Crystal  Space group  System  Theory  Result
trigonal Ba2Cl6Mg  P-3, no. 147  (10-11) surface plane  r2SCAN+rVV10  surface formation energy 0.4 J/m²
monoclinic Ga15N16Ru  Cm, no. 8  -  r2SCAN  ΔHf -0.5 eV atom⁻¹
tetragonal BeMgP4Si2  I-4, no. 82  -  r2SCAN  net magnetic moment μ 0.0 μB per atom
monoclinic AlCdLiMg2S5  C2, no. 5  -  r2SCAN+rVV10  crystallographic density Dx 2.71 g/cc; decomposition energy (negative if stable) 26 meV/atom; energy of cohesion 3.96 eV atom⁻¹
tetragonal Ba4O4Rb  I4/m, no. 87  compare: mixture  PBEsol  PBEsol equilibrium volume 24.36 Å³ per atom; energy of formation ΔEf (GGA-PBEsol) -2.199 eV atom⁻¹; largest atomic magnetic moment calculated with the PBEsol functional 0.00 μB
rhombohedral Be17Zr2  R-3m, no. 166  -  r2SCAN+rVV10  ΔHf -0.3 eV atom⁻¹
orthorhombic As6BeSi3Zn2  Pna21, no. 33  -  r2SCAN  bulk modulus K 78 GPa
trigonal N4Sc5Zr5  P-3m1, no. 164  (10-13) surface plane  PBEsol  surface formation energy 1.7 J/m²
BaSnF6  R-3  (11-20) surface, atoms: as cut, against: Si  band alignment (HSE06, as a correction to r2SCAN+rVV10)  HSE06 conduction-band discontinuity Ec − Ec(Si) 1.04 eV; HSE06 hole injection barrier from silicon 5.67 eV; min(CBO, VBO) vs. Si (HSE06) 1.04 eV
rhombohedral Cu2GaSr  R-3m, no. 166  -  r2SCAN  net magnetic moment μ 0.0 μB per atom
orthorhombic GeS24Sc24Te11  Pmmm, no. 47  -  r2SCAN with spin-orbit coupling  VBM spin splitting (r2SCAN) 0.000 meV; r2SCAN k-linear spin-splitting coefficient at the VBM 0.00 eV Å; Rashba character of the spin texture around the valence band maximum in r²SCAN 0.00 %; CBM spin splitting (r2SCAN) 0.000 meV; r2SCAN k-linear spin-splitting coefficient at the CBM 0.00 eV Å
CsAs2Se3  Pnma  -  HSE06  computed Eg 2.1 eV
orthorhombic CsI2Li  Cmc21, no. 36  -  r2SCAN+rVV10  hydrogenic donor binding energy 143.37 meV; donor Bohr radius 8.5 Å; static dielectric constant for point-charge screening 6.5
trigonal C4Hf2KO2Ti3  P-3m1, no. 164  -  r2SCAN  bulk modulus K 189 GPa
defect chalcopyrite CdIn2Te4  -  -  r2SCAN+rVV10  Wulff-averaged surface energy 0.49 J/m²; flatness of the equilibrium crystal shape 1; Wulff shape elongation 1.07; Wulff crystal sphericity 0.95; E_form (5 nm NP) -0.338 eV atom⁻¹
monoclinic InLu3N4  P2/c, no. 13  -  HSE06  computed Eg 2.2 eV
orthorhombic Cs8F14H8La4Na4O  Pmm2, no. 25  -  r2SCAN0  net magnetic moment μ 0.0 μB per atom
Ir2SnAs4Te  Pnnm  (001) surface  r2SCAN  surface formation energy 0.8 J/m²
Nb3Se8I4  P2/m  -  r2SCAN+rVV10  computed Eg 0.9 eV
AlF3  Pm-3m  (100) surface  r2SCAN  surface formation energy 1.0 J/m²
monoclinic Ba2Ir3O10  C2/m, no. 12  (100) surface plane  r2SCAN  surface formation energy 0.9 J/m²
trigonal CuO4Re  P3121, no. 152  -  HSE06  computed Eg (direct) 2.72 eV; bandgap calculated with spin–orbit coupling (SOC) 2.61 eV
monoclinic ClP2Zn  P21/c, no. 14  -  r2SCAN  crystallographic density Dx 3.08 g/cc; decomposition energy (negative if stable) 81 meV/atom; energy of cohesion 2.95 eV atom⁻¹
hexagonal C9La  P-62m, no. 189  -  r2SCAN+rVV10  bulk modulus K 142 GPa